Compound & Space group & Method & Result \\
\hline
In₂CdGeAs₄ & I4̄2m & r2SCAN+rVV10 & total magnetic moment per atom 0.00 μB/atom \\
Li₅SbSe (101̄1) surface & P6₃/mmc & r²SCAN & surface energy σ 0.46 J m⁻² \\